Formula & Symmetry & System & Theory & Remark & Result \\
\hline
N on O's site in amorphous In-Ga-Zn oxide (In:Ga:Zn = 2:1:3) & - & at an O site originally bonded to Zn at 1.85 Å, Zn at 2.10 Å, In at 2.15 Å, Fermi level at the conduction band minimum, against ½N2 and ½O2 & HISS & a learned potential made the glass; not checked against measurements, and a related check on crystals missed; one site in one model & formation energy at charge +1 5.50 eV; formation energy at charge -1 3.68 eV \\
HI adsorbed on α-quartz SiO2(0001) with 9.7 geminal silanols per nm² & - & coverage 0.70 per nm², intact & rev-vdW-DF2//r²SCAN+rVV10 & the same calculation in r2SCAN+rVV10 missed its lab check & adsorption energy (negative if bound) -0.20 eV \\
dissociation of adsorbed Si$_2$ into 2 adsorbed Si atoms on Al/Co-terminated CoAl(110) & - & - & harmonic transition-state theory on r²SCAN+rVV10//rev-vdW-DF2 & the same calculation in rev-vdW-DF2 missed its lab check on barriers; the slab's lower magnetic state isn't used & log10 of the rate constant of the forward reaction in s⁻¹ at 200 °C 6.2; log10 of the rate constant of the forward reaction in s⁻¹ at 300 °C 7.3; log10 of the rate constant of the forward reaction in s⁻¹ at 400 °C 8.1; lg(k$_{rev}$/s⁻¹) at 300 °C, site-normalised, unit coverages 6.7 \\
hydroxylated anatase TiO$_2$(001) surface (4.7 terminal OH/nm²) & - & C atom (bonded to 3 H and N; one of 2 alike) of intact adsorbed SiMe3(NMe2), coverage 0.78 per nm² & r²SCAN+rVV10 & the real surface's full reconstruction is left out; at best metastable, as a reacted form is lower & shortest C-H bond distance 1.09 Å; longest C–H bond length 1.10 Å; interatomic distance between bonded C and N atoms 1.49 Å; vertical offset Δz from the highest non-H atom of the pre-adsorption surface 1.2 Å \\
antipolar Pbca-Hf$_{0.5}$Zr$_{0.5}$O$_2$ with 3.12% of the host cations replaced by magnesium and 1.56% of the oxygen sites left vacant to compensate & - & clamped to the polar phase's (111) plane at -2% biaxial strain, in its own lowest orientation, one quasi-random Zr16Hf15MgO63 cell & r²SCAN+rVV10 & not checked against measurements & pseudocubic short-axis length 4.985 Å; intermediate axis length of the pseudocubic unit cell 5.044 Å; longest cell edge in the pseudocubic setting 5.200 Å \\
O solute at the 52.2° asymmetric Σ75 (3 $\bar{4}$ 0)/(2 $\bar{1}$1 10) boundary in RuAl (CsCl structure) & - & lowest arrangement found, 4.5 solute atoms per nm² & GGA-PBEsol & not checked against measurements; the solute changed the boundary's structure; a lower structure may exist & mean energy change per solute atom on segregation from its lowest-energy site in bulk RuAl (negative if trapped) -2.12 eV \\
c-diindium trioxide & - & Ga$_{In}$ defect, charge +1, spin 1/2, on the In site with 6 O at a mean 2.18 Å, about C1 symmetry, nucleus: In with 5 O at 2.09 to 2.19 Å, 2.54 Å from the atom with the most spin & HSE & the isotropic part lacks core polarization & smallest-magnitude principal component of the indium-115 hyperfine interaction -221 MHz; intermediate-magnitude principal value of the ¹¹⁵In hyperfine tensor -225 MHz; ¹¹⁵In hyperfine A-tensor eigenvalue with the largest absolute value -230 MHz \\
adsorbed HI on Al/Sc-terminated Al$_3$Sc(111) & - & - & optB88-vdW//rev-vdW-DF2 & the same calculation in rev-vdW-DF2 missed its lab check & adsorption energy E$_{ads}$ (negative = bound) -0.56 eV \\
gas-phase dissociation Mo(NtBu)2Me⁻ → Mo(NtBu)2 + CH3⁻ & - & - & ωB97M-V//ωB97X-D3(BJ) & not checked against measurements; a ground state's spin is unsure & dissociation energy at 0 K 4.16 eV \\
4H-SiC & P63mc & Ir on Si's site, on the 2b site with 4 C neighbours at a mean 1.89 Å & DD-RSH-CAM & spin-orbit coupling matters here, and is left out; less sure for a partly filled d or f shell & trap level E$_t$ − E$_v$ (1+/0) 1.91 eV; trap depth E$_c$ − E$_t$ (1+/0) 1.43 eV; trap level E$_t$ − E$_v$ (0/1−) 2.45 eV; trap depth E$_c$ − E$_t$ (0/1−) 0.88 eV; trap level E$_t$ − E$_v$ (1−/2−) 2.90 eV; trap depth E$_c$ − E$_t$ (1−/2−) 0.44 eV \\
COH/RhSi(011) (MnP-type, Si-terminated, axes b < a < c) & - & - & rev-vdW-DF2 & - & d(C_ads–Si_surf), shortest 1.84 Å; d(C_ads–Rh_surf), shortest 1.97 Å; C–O bond length in the adsorbate 1.31 Å; O–H bond length in the adsorbate 0.99 Å \\
amorphous phase of In-Ga-Zn-O with 2:3:1 cation stoichiometry & - & H atom (neighbours Ga at 1.61 Å (which has 4 O), In at 2.19 Å (5 O); nearest O at 2.49 and 2.59 Å) at an O vacancy holding one H (charge +1; as H on metal; the missing O was bonded to 1 In and 2 Ga; nearest metals Ga at 1.8 Å, In at 2.2 Å, Ga at 2.9 Å, Ga at 3.4 Å and Ga at 3.6 Å) & HSE06 on r²SCAN geometries & such values missed their lab check, which had only other elements; a learned potential made the glass; includes a lasting rearrangement of the glass & ²H QCC (C_Q) 0.063 MHz; quadrupole asymmetry parameter η 0.30 \\
wurtzite ZnO with 4.17% Ca on the cation sublattice & - & stress-free, one quasi-random Zn46Ca2O48 cell, single domain & r²SCAN & not checked against measurements & elastic constant C$_{11}$ 203 GPa; elastic constant C$_{12}$ 126 GPa; elastic constant C$_{13}$ 112 GPa; elastic constant C$_{33}$ 204 GPa; elastic constant C$_{44}$ 37 GPa \\
gaseous CH3CH2I & - & - & ωB97X-D3(BJ) & - & electric dipole moment 1.91 D \\
gas-phase reaction Si(NEtMe)4 + NH3 → Si(NH2)(NEtMe)3 + HNEtMe & - & - & transition-state theory on r²SCAN-D4//PBE0-D3(BJ) & not checked against measurements; the barrier from the reactants' complex may be much higher & log10 of the effective first-order rate constant in s⁻¹ for 100 Pa of coreactant at 200 °C -16.3; log10 of the effective first-order rate constant in s⁻¹ for 100 Pa of coreactant at 300 °C -13.2; log10 of the effective first-order rate constant in s⁻¹ for 100 Pa of coreactant at 400 °C -11.0 \\
amorphous phase of In-Ga-Zn-O with 3:2:1 cation stoichiometry & - & O atom (bonded to 3 In and 2 Zn at 2.00 to 2.45 Å), defect-free, quenched sample 2 & LAK on r²SCAN geometries & such values missed their lab check; a learned potential made the glass & nuclear quadrupole coupling constant C_Q of ¹⁷O 0.98 MHz \\
tungstenite (tungsten(IV) sulfide) & #194 & H$_{i}$ defect, 2H polytype, at the measured lattice, charge +1, atom: S with 3 W at 2.40 to 2.44 Å, 2.4 Å from the defect & r²SCAN & - & S Bader charge q (ground state) -0.63 e; change in S Bader charge relative to the perfect crystal 0.05 e \\
the reaction CCH2CH2CCCH2CHC* → CCH2CH2CCCHCHC* + H* on Ir(111) & - & - & RPBE//rev-vdW-DF2 & not checked against measurements & reaction energy E$_{rxn}$, non-interacting separate adsorbates 0.02 eV \\
the gas-phase dissociative electron attachment e⁻ + SnMe2F2 → SnMe2F⁻ + F & - & - & B2GP-PLYP-D3(BJ)//ωB97X-D3(BJ) & not checked against measurements & 0 K thermochemical threshold energy 3.05 eV \\
an extra Al atom in amorphous Na2Si2O5 & - & Fermi level at mid-gap & r²SCAN & not checked against measurements; a learned potential made the glass & lowest-energy charge state 3 e \\
wurtzite Al0.75Sc0.25N with Ca on 8.33% of the cation sites and Zr on 8.33% of the cation sites & - & stress-free, one quasi-random Al28Sc12Zr4Ca4N48 cell, single domain & r²SCAN+rVV10 & this method missed its lab check & piezoelectric tensor component d$_{33}$ 28.1 pm/V; piezoelectric tensor component d$_{31}$ -10.4 pm/V; piezoelectric tensor component d$_{15}$ -3.0 pm/V; clamped-film piezoelectric coefficient d33,f along c 13.85 pm/V \\
amorphous HfO2 with 6.7 OH per nm² & - & (cyclopentadienyl)tris(dimethylamido)hafnium adsorbed on a full inhibitor layer of (dimethylamino)trimethylsilane (bound by SiMe3(NMe2) + H* → SiC3H9* + C2H7N; 2.5 per nm²), less one molecule per cell,, 1.19 nm² cell & transition-state theory on optB88-vdW//r²SCAN+rVV10 & not checked against measurements; one patch of a glass that a learned potential made; with estimated vibrations & molecular desorption activation energy from the local Arrhenius slope at 250 °C 1.29 eV; log10 of the molecular desorption rate constant in s⁻¹ at 150 °C 3.7; log10 of the molecular desorption rate constant in s⁻¹ at 250 °C 6.7; log10 of the molecular desorption rate constant in s⁻¹ at 350 °C 8.7 \\
amorphous Al$_2$O$_3$ with 7.2×10¹⁴ OH/cm² & - & reaction [C6H13S]* + MoCl5 → Cl* + [C6H13S]MoCl4 at a full inhibitor layer of hexanethiol (bound by HexSH + OH* → C6H13S* + H2O; 4.5 per nm²), 1.11 nm² cell, gas at 10 Pa & transition-state theory on HSE06-D3(BJ)//r²SCAN+rVV10 & not checked against measurements; from a constrained structure, not a true saddle; its electronic state is in doubt; one patch of a glass that a learned potential made; the slab has a lower form; the top may be a constrained point on the way into the layer; with estimated vibrations & Arrhenius activation energy of the reaction from the adsorbed state at 400 °C 0.76 eV; log10 of the rate constant from the adsorbed state in s⁻¹ at 400 °C 4.7; log10 of the fraction of impinging molecules that react at 400 °C -8.7 \\
gallium(III) antimonide (GaSb) & - & Mo$_{Ga}$ defect & r²SCAN+rVV10 with HSE06 band edges & an unsure finite-size correction; spin-orbit coupling matters here, and is left out; less sure for a partly filled d or f shell; a charge may not be stable & trap level E$_t$ − E$_v$ (0/1−) 0.77 eV; trap depth E$_c$ − E$_t$ (0/1−) 0.11 eV \\